Computed values

When the recoil ejection of AlCl from the surface of OH-bearing amorphous Al2O3 in reconstructed form, with OH exchanged for Cl at 5.4 per nm² (kick along the outward normal to the group fragment of 1 Al and 1 Cl as a whole with ligands that it shared with its neighbours, which has 3 Al-O and 1 Cl-Al bonds to the surface and whose Al lies 3.80 Å below the highest atom, 1.11 nm² cell at 0 K, one trajectory after a recoil of 28.84 eV) is calculated with r2SCAN molecular dynamics (remark: a learned potential made the glass), the magnetic moment within the fragment of 1 Al and 1 Cl's atomic spheres (at 5.74 fs) is 0.00 μB, the magnetic moment within the fragment of 1 Al and 1 Cl's atomic spheres (at 11.6 fs) is 0.00 μB, the magnetic moment within the fragment of 1 Al and 1 Cl's atomic spheres (at 17.66 fs) is 0.00 μB, the magnetic moment within the fragment of 1 Al and 1 Cl's atomic spheres (at 24 fs) is 0.00 μB, the magnetic moment within the fragment of 1 Al and 1 Cl's atomic spheres (at 30.71 fs) is 0.00 μB and the magnetic moment within the fragment of 1 Al and 1 Cl's atomic spheres (at 39.05 fs) is 0.40 μB.